Calculated properties

1. Bi3Ca4 (space group I-43d, cubic): r2SCAN+rVV10, quasi-harmonic to first order (∂P/∂T)_V at room temperature (r2SCAN) 2.05 MPa/K, Grüneisen γ (300 K, r²SCAN + dispersion correction) 1.59, αL (directional avg., 300 K, r2SCAN+vdW) 18 ppm/°C